Calculated properties

Calculations on V<sub>Br</sub>[0] (site 2 of 3) in Br<sub>6</sub>Ge<sub>2</sub>Mg [P-3m1] (36-site supercell) with rVV10 yield a mean outward NN displacement Δr around the defect of -0.178 Å and a maximum host-atom displacement of 0.260 Å.

Calculations on Sb<sub>Ge</sub>[0] (site 1 of 2) in GaGe<sub>2</sub>SbTe<sub>5</sub> [P3m1] (36-site supercell) with rVV10 yield a mean outward NN displacement Δr around the defect of 0.070 Å and a maximum host-atom displacement of 0.159 Å.

Calculations on Ge<sub>Si</sub>[0] (site 2 of 2) in GeN<sub>8</sub>Si<sub>5</sub> [I-4] (28-site supercell) with DFT (LDA) yield a mean outward NN displacement Δr around the defect of 0.086 Å and a maximum host-atom displacement of 0.090 Å.

With DFT (PBE), we obtain for a neutral Ti vacancy (5-fold site) in BaSrTi2O6 [P4mm] (30-atom cell) a mean outward NN displacement Δr around the defect of 0.161 Å and a maximum host-atom displacement of 0.252 Å.

With DFT (PBE), we obtain for Zn<sub>In</sub>[0] (5-fold site) in CdIn<sub>2</sub>O<sub>6</sub>Zn<sub>2</sub> [R3m] (44-site supercell) a mean outward NN displacement Δr around the defect of 0.000 Å and a maximum host-atom displacement of 0.262 Å.

Calculations on V<sub>As</sub>[0] (site 1 of 7) in Al<sub>2</sub>As<sub>7</sub>In<sub>5</sub> [Cm] (42-site supercell) with DFT (PBE) yield a mean outward NN displacement Δr around the defect of -0.269 Å and a maximum host-atom displacement of 0.447 Å.

With DFT (PBEsol), we obtain for V<sub>In</sub>[0] in GaInN<sub>2</sub> [Pmc2<sub>1</sub>] (32-site supercell) a mean outward NN displacement Δr around the defect of 0.162 Å and a maximum host-atom displacement of 0.234 Å.

With DFT (PBEsol), we obtain for V<sub>Ti</sub>[0] (site 1 of 3) in Ba<sub>2</sub>O<sub>9</sub>SrTi<sub>3</sub> [Amm2] (30-site supercell) a mean outward NN displacement Δr around the defect of 0.151 Å and a maximum host-atom displacement of 0.220 Å.

With DFT (PBEsol), we obtain for V<sub>Co</sub>[0] in L10 CoPt [P4/mmm] (32-site supercell) a mean outward NN displacement Δr around the defect of -0.005 Å and a maximum host-atom displacement of 0.030 Å.

With DFT (PBEsol), we obtain for V<sub>Te</sub>[0] (site 2 of 3) in 1T''-niobium(IV) telluride (27-site supercell) a mean outward NN displacement Δr around the defect of 0.129 Å and a maximum host-atom displacement of 0.211 Å.

Calculations on V<sub>Mg</sub>[0] (site 2 of 2) in CdMg<sub>2</sub>S<sub>4</sub>Zn [R3m] (32-site supercell) with DFT (r2SCAN) yield a mean outward NN displacement Δr around the defect of 0.075 Å and a maximum host-atom displacement of 0.099 Å.

With DFT (PBEsol), we obtain for V<sub>Se</sub>[0] (site 4 of 4) in Cd<sub>3</sub>SSe<sub>2</sub> [P3m1] (36-site supercell) a mean outward NN displacement Δr around the defect of -0.511 Å and a maximum host-atom displacement of 0.620 Å.